A Ga atom (with a share of the trapped electrons; neighbours O at 1.85, 1.87 and 1.96 Å; nearest metal Ga at 2.42 Å; 1.59 Å from the defect) at an O vacancy holding one H (charge -1; as H on metal; the missing O was bonded to 3 Ga; nearest metals Ga at 1.6 Å, Ga at 1.7 Å, Ga at 2.1 Å, Ga at 3.4 Å and Ga at 3.5 Å) in non-crystalline In–Ga–Zn oxide with [In]:[Ga]:[Zn] = 1:4:1 was studied in LAK ΔSCF on r2SCAN geometries (remark: not checked against measurements; a learned potential made the glass; metals trap two of the electrons, and in HSE06 such forms are almost never as stable as charge +1; without the cell's charged background, about 0.2 eV higher per unit of positive charge), where its core-level Ga 2p binding-energy shift (relative to its element's mean in the defect-free film) equals -0.79 eV.

A Ga atom (with a share of the trapped electrons; neighbours O at 1.91, 1.99 and 2.03 Å; H at 1.72 Å; nearest metal In at 2.75 Å; 1.72 Å from the defect) at an O vacancy holding one H (charge -1; as H on metal; the missing O was bonded to 1 In and 2 Ga; nearest metals In at 1.9 Å, Ga at 2.0 Å, Ga at 2.8 Å, Ga at 3.5 Å and Ga at 3.6 Å) in amorphous indium gallium oxide with an atomic In:Ga ratio of 1:5 was studied in HSE06 ΔSCF on r2SCAN geometries (remark: not checked against measurements; a learned potential made the glass; it may ionize in a larger cell; metals trap two of the electrons, and in HSE06 such forms are almost never as stable as charge +1; without the cell's charged background, about 0.2 eV higher per unit of positive charge), where its core-level Ga 2p binding-energy shift (relative to its element's mean in the defect-free film) equals -0.74 eV.